With r2SCAN+SOC, we obtain for Pt2 Sc1 Sr1 Zn1(100) surface in I-4m2, tetragonal (slab thickness = 6.3 Å) a workfunction of 3.5 eV.
Calculations on Cd2 I7 Tl3(010) surface in Pbam, orthorhombic (slab thickness = 14.7 Å) with PBEsol yield an average nearest-neighbor distance of 2.984 Å, a separation of the film's two opposite outermost atomic planes of 13.11 Å and a shortest interatomic contact of 2.739 Å.
With HSE06, we obtain for P substituting for O (site 2 of 5) in monoclinic Lu2O3 in C2/m (1 in 18) a computed largest energy gap near the Fermi level of 1.877 eV, a computed HOMO-LUMO energy gap ΔE_HL of 1.877 eV, a total spin moment m_s of the cell of 1 μB and a largest local spin magnetic moment μ_spin of 0.365 μB. Experiment gives undoped Lu2O3 (cubic, Ia-3) a band gap of 5.8 eV.
With HSE06, we obtain for Ga incorporated on the Ge sublattice (Ga_Ge) (site 1 of 2) in Ge2 La1 Ru2 Sr1 in P4mm, tetragonal (1 of 8 replaced) a substitution energy of 0.4 eV.
Calculations on 2H-BaNiO3 in P63/mmc with SCAN+rVV10 yield a computed largest energy gap near the Fermi level of 1.822 eV and a computed HOMO-LUMO energy gap ΔE_HL of 1.822 eV.
With PBEsol, we obtain for Nb3 Ru1 Ta2(010) surface in Cmmm, orthorhombic (slab thickness = 6.8 Å) a workfunction of 4.6 eV.
With HSE06, we obtain for Ba incorporated on the Sr sublattice (Ba_Sr) in strontium peroxide (SrO2) in Cmcm, orthorhombic (25% Ba substitution) a computed largest energy gap near the Fermi level of 4.345 eV and a computed HOMO-LUMO energy gap ΔE_HL of 4.345 eV.
Calculations on the neutral Ca self-interstitial (Ca_i) in Al4 Ca1 Mg8 in C2/m, monoclinic (26-atom cell, chemical potentials of the pure elements) with revTPSS (remark: doubtful: it includes the strain energy of another functional's geometry) yield a ΔE_f of 1.9 eV.
With r2SCAN+rVV10, we obtain for Mo2V2S3Te5 in P3m1 an electronic density of states near the Fermi level (within about 0.4 eV) of 0.226 states/eV per atom, a spin polarisation near the Fermi level of 13.93 % and a largest local spin magnetic moment μ_spin of 1.219 μB.
With HSEsol, we obtain for Al1 N7 Sc6(001) surface in C2/m, monoclinic (slab thickness = 13.8 Å) an EA of 2.8 eV.
Calculations on Te substituting for Br in Tl2O2ClBr in Pmm2 (1 in 4) with TASK yield a total spin moment m_s of the cell of 0.999 μB and a largest local spin magnetic moment μ_spin of 0.608 μB.
Calculations on Al2 Ba3 Ge2 in Immm, orthorhombic with SevenNet-0 (machine-learned potential) yield a VRH shear modulus G of 11.41 GPa, a VRH-averaged elastic modulus E of 30.28 GPa, a Hill-averaged Poisson ratio of 0.326, an isotropic aggregate V_P of 3.155 km/s, a polycrystalline shear wave velocity of 1.602 km/s and an elastic-constant Debye temperature T_D of 167.3 K.
With PBEsol, we obtain for Y incorporated on the Nb sublattice (Y_Nb) in A15 niobium-germanium in Pm-3n, cubic (1 of 24 replaced) (remark: doubtful: the average over energy may be far from the value at the Fermi level itself, and can even change the other way) an electronic density of states near the Fermi level (within about 0.4 eV) of 1.056 states/eV per atom.
With PET-OMAD-S+D3(BJ) (machine-learned potential), we obtain for a two-dimensional crystal of As1 Sb1 Te3 in Pnma, orthorhombic (thickness 1 layer) an energy of cleavage of 0.8 J/m2.
Calculations on Ag1 Y5(101) surface in P4/mmm, tetragonal (slab thickness = 13.6 Å) with SOGGA yield a workfunction of 3.0 eV.
With SOGGA, we obtain for Ga incorporated on the Ge sublattice (Ga_Ge) (site 2 of 3) in Ge6 Ni6 Zr1 in P-31m, trigonal (1 of 18 replaced) (remark: doubtful: it includes the strain energy of another functional's geometry) a substitution energy of -0.2 eV.
With LDA, we obtain for Cu2 Pt3(10-10) surface in P-3m1, trigonal (slab thickness = 7.0 Å) an electronic density of states near the Fermi level (within about 0.2 eV) of 1.025 states/eV per atom.
Calculations on a neutral Ag vacancy (next to 8 Ag and 4 Pd) in Pd2Ag5 in P-1 (28-atom cell) with BEEF-vdW yield an electronic density of states near the Fermi level (within about 0.4 eV) of 0.287 states/eV per atom.
With PBEsol, we obtain for Cd substituting for Zn in AgZnGa in I4mm (1 in 9) an electronic density of states near the Fermi level (within about 0.4 eV) of 0.236 states/eV per atom.
With MS1, we obtain for Nb1 Ta1 W2(110) surface in Fm-3m, cubic (slab thickness = 4.5 Å) (remark: doubtful: it includes the strain energy of another functional's geometry) an E_surf of 3.0 J/m2.
With r²SCAN, we obtain for C substituting for B (9-fold site) in Ba2Pd5B4 in C2/m (1 in 12) a substitution energy of 0.6 eV.
With HSE06, we obtain for Ca1 Mn1 Ni1 P2(100) surface in I-4m2, tetragonal (slab thickness = 3.8 Å) an electronic density of states near the Fermi level (within about 0.2 eV) of 0.367 states/eV per atom, a spin polarisation near the Fermi level of -62.43 % and a largest local spin magnetic moment μ_spin of 3.871 μB.
With r²SCAN, we obtain for N substituting for O (2-fold site) in alpha-NaVO3 in C2/c (1 in 24) a total spin moment m_s of the cell of 1 μB and a largest local spin magnetic moment μ_spin of 0.629 μB.
With r²SCAN, we obtain for Br5 Cl1 Rb2 Zr1 in I4mm, tetragonal (remark: doubtful) a directionally averaged hole effective mass (harmonic mean) of 1.168 mₑ.
Calculations on Mn2 Te4 Zn1 in I41/amd, tetragonal with BLYP yield an electronic density of states near the Fermi level (within about 0.4 eV) of 0.492 states/eV per atom, a spin polarisation near the Fermi level of 46.69 % and a largest local spin magnetic moment μ_spin of 4.000 μB.
Calculations on iodine (I) in P2/c, monoclinic with HSE06+D3(BJ) yield a computed largest energy gap near the Fermi level of 1.347 eV and a computed HOMO-LUMO energy gap ΔE_HL of 1.347 eV. Experimentally, I (Cmce) has a band gap of 1.35 eV (electrical and photoconductivity measurements).
With PBEsol, we obtain for the (10-11) surface of CoPt2Cu2 in R-3m (9.2 Å film) an average nearest-neighbor distance of 2.495 Å, a separation of the film's two opposite outermost atomic planes of 8.597 Å and a shortest interatomic contact of 2.434 Å.
With r²SCAN, we obtain for Ag1 Pd1 S4(010) surface in P2/c, monoclinic (slab thickness = 11.6 Å) an average nearest-neighbor distance of 2.170 Å, a separation of the film's two opposite outermost atomic planes of 10.80 Å and a shortest interatomic contact of 2.047 Å.
Calculations on Ba2 Ir3 O9 in I23, cubic with r²SCAN yield an electronic density of states near the Fermi level (within about 0.4 eV) of 0.543 states/eV per atom.
With PBEsol, we obtain for Mo1 Nb3 W4 in P4/mmm, tetragonal an electronic density of states near the Fermi level (within about 0.4 eV) of 0.510 states/eV per atom.
Calculations on Al3 Ge1 Nb1 O14 Si1 Sr3 in P3, trigonal with r²SCAN yield a median of the optical transition energies of 10.64 eV and an excess enthalpy over a mechanical mixture of P321 Sr3Al3Ge2NbO14 and P321 Sr3Al3Si2NbO14 of 0.145 meV/atom.
Calculations on La1 Se1 Sr1 Te1(11-20) surface in R3m, rhombohedral (slab thickness = 8.8 Å) with r2SCAN+rVV10 yield an electronic density of states near the Fermi level (within about 0.2 eV) of 0.558 states/eV per atom.